First-principles data

NaHgGe (P21/c)
functional: LDA
shear modulus: 17 GPa
Young's modulus: 43 GPa

SmPdAl (Pnma)
functional: r2SCAN
shear modulus: 32 GPa
Young's modulus: 85 GPa

monoclinic Sb2AsS2 (C2/m, no. 12)
functional: r2SCAN+rVV10
shear modulus: 22 GPa
Young's modulus: 55 GPa

AgAl3As2Te2 (P-4m2)
functional: r2SCAN+rVV10
shear modulus: 25 GPa
Young's modulus: 66 GPa

Mn13Al4Ge2Sb2O28 (C2/m)
functional: r2SCAN+U
shear modulus: 53 GPa
Young's modulus: 142 GPa

cubic Y4Ge3 (I-43d, no. 220)
functional: r2SCAN+rVV10
shear modulus: 48 GPa
Young's modulus: 118 GPa

Nb2S (C2/m)
functional: r2SCAN
shear modulus: 62 GPa
Young's modulus: 161 GPa

hexagonal Ta4Ni3 (P6/mmm, no. 191)
functional: r2SCAN+rVV10
shear modulus: 133 GPa
Young's modulus: 336 GPa

orthorhombic ZnAlON (Pca21, no. 29)
functional: r2SCAN+rVV10
shear modulus: 81 GPa
Young's modulus: 211 GPa

tetragonal Ho2Tl3 (P4/m, no. 83)
functional: r2SCAN
shear modulus: 31 GPa
Young's modulus: 79 GPa

tetragonal Pt8Sb (I4/mmm, no. 139)
functional: r2SCAN
shear modulus: 47 GPa
Young's modulus: 133 GPa

Rb2Ti2Se5 (C2/m)
functional: r2SCAN+rVV10
shear modulus: 12 GPa
Young's modulus: 31 GPa

rhombohedral HoFe3(BO3)4 (R32, no. 155)
functional: r2SCAN+U
shear modulus: 62 GPa
Young's modulus: 167 GPa

IrB2 (Pmmn)
functional: r2SCAN
shear modulus: 105 GPa
Young's modulus: 282 GPa

triclinic Ag16PdIn15Te24Se8 (P1, no. 1)
functional: r2SCAN+rVV10
shear modulus: 13 GPa
Young's modulus: 36 GPa

orthorhombic Hf2Al3 (Fdd2, no. 43)
functional: PBEsol
shear modulus: 73 GPa
Young's modulus: 182 GPa